DFT results

| Formula | Symmetry | Theory | Mean Si–neighbor distance (9 nearest neighbors) [Å] | Mean Ge–neighbor distance (9 nearest neighbors) [Å] |
|---|---|---|---|---|
| ordered ZrSi0.75Ge0.25 | Pm, no. 6 | r²SCAN | 2.729 | 2.758 |